DFT results

## CaPdBN (P4/nmm), (100) slab, d_slab = 13.1 Å
DFT-HSE06 results
E_vac − E_CBM: 2.98 eV

## Zr₃TiO₈ (Cmmm), (100) slab, d_slab = 10.1 Å
DFT (LDA) results
E_vac − E_CBM: 5.24 eV

## Ga₂PAs (Pca2₁), (110) slab, d_slab = 9.6 Å
TASK results
E_vac − E_CBM: 3.87 eV

## MgTl2SiTe4 (I-42m), (100) surface, 8.3 Å film
DFT (LDA) results
E_vac − E_CBM: 4.79 eV

## CuInS₂ (Pna2₁), (010) slab, d_slab = 7.7 Å
DFT-PBEsol results
E_vac − E_CBM: 4.42 eV
experiment: CuInS2 (chalcopyrite, I-42d): electron affinity 4.04 eV

## SnS₂ (I4̄2d), (110) slab, d_slab = 10.1 Å
MS0 results
E_vac − E_CBM: 4.83 eV
experiment: SnS2 (P-3m1): electron affinity 4.2 eV

## YGe₂NbO₆ (Amm2), (010) slab, d_slab = 6.2 Å
SOGGA results
E_vac − E_CBM: 3.37 eV

## CdZn₃S₂Se₂ (Cm), (010) slab, d_slab = 5.9 Å
SOGGA results
E_vac − E_CBM: 3.81 eV

## Pt₄S₃Se₅ (Cm), two-dimensional (2D) nanosheet, 1L
r²SCAN+D3(BJ) results
remark: doubtful
E_vac − E_CBM: 4.19 eV

## BeZnS₂ (Pmn2₁), (100) slab, d_slab = 10.8 Å
DFT-HSE06 results
E_vac − E_CBM: 2.78 eV

## Sr₂ScO₃F (P4/nmm), (100) slab, d_slab = 6.0 Å
r²SCAN+D3(BJ)-ATM results
E_vac − E_CBM: 1.13 eV

## CaHfV2O8 (I-4m2), (100) surface, 7.0 Å film
DFT-HSE06 results
E_vac − E_CBM: 4.11 eV

## Ca₂VO₄ (Pbam), (010) slab, d_slab = 13.7 Å
HSEsol results
E_vac − E_CBM: 1.16 eV

## Rb2HOBr (P21/m), (010) surface, 6.6 Å film
DFT-r2SCAN results
E_vac − E_CBM: 1.02 eV

## wolframite-type FeVO4 (P2/c), (001) surface, 4.8 Å film
DFT-r2SCAN results
remark: not the ground state
E_vac − E_CBM: 6.37 eV

## GdAlO3 perovskite (Pnma), (100) surface, 5.3 Å film
DFT-r2SCAN results
E_vac − E_CBM: 2.21 eV

## BaLaNO (Pca2₁), (100) slab, d_slab = 11.1 Å
DFT-HSE06 results
E_vac − E_CBM: 1.03 eV

## Sc₂Ga₃AlN₆ (C2/m), (100) slab, d_slab = 9.1 Å
DFT-HSE06 results
E_vac − E_CBM: 2.45 eV

## ScTaCo₂Bi₂ (Pmn2₁), (110) slab, d_slab = 7.7 Å
r²SCAN+rVV10 results
E_vac − E_CBM: 3.72 eV

## RbLiBr2 (Immm), (100) surface, 6.4 Å film
vdW-DF3-opt2 results
E_vac − E_CBM: 2.49 eV

## WMo2S3Te3 (Cm), sheet, 1 layer
optPBE-vdW results
remark: doubtful
E_vac − E_CBM: 4.92 eV

## pyrite-type PbO2 (Pa-3), (001) surface, 10.8 Å film
PBEsol+D3(BJ) results
E_vac − E_CBM: 7.33 eV

## BiGaSe₃ (P2₁/m), (001) slab, d_slab = 20.0 Å
DFT (LDA) results
E_vac − E_CBM: 4.02 eV

## Ca2ScOsO6 (P21/c), (010) surface, 5.6 Å film
DFT-PBEsol results
remark: not the ground state
E_vac − E_CBM: 3.91 eV

## Rb₂CdSnCl₆ (R3̄), (101̄0) slab, d_slab = 8.7 Å
DFT-r2SCAN results
E_vac − E_CBM: 3.12 eV

## YIr₂O₆ (P3̄1m), (112̄0) slab, d_slab = 5.2 Å
HSE12s results
remark: not the ground state; doubtful: this k-mesh is coarse for a metal
E_vac − E_CBM: 5.48 eV

## CdO (I4/mcm), (100) slab, d_slab = 7.6 Å
N12-SX results
E_vac − E_CBM: 4.08 eV

## SrGeF, thin film exposing the (112̄0) face, approximately 8 Å thick, indexed in the ordered unit cell, with Pb on the outermost Ge sites
HSEsol results
E_vac − E_CBM: 3.09 eV

## RhGaSe3, sheet
HISS results
E_vac − E_CBM: 4.42 eV

## K₆AsBi (P6̄m2), (112̄0) slab, d_slab = 14.9 Å
WC results
E_vac − E_CBM: 1.86 eV

## Li₂SrAsH (Cmcm), (100) slab, d_slab = 8.4 Å
DFT-HSE06 results
E_vac − E_CBM: 2.01 eV

## Na₂Li₂PbSb₂, thin film exposing the (101̄1) face, approximately 8 Å thick, indexed in the ordered unit cell, with In on the outermost Li sites
HSEsol results
E_vac − E_CBM: 3.62 eV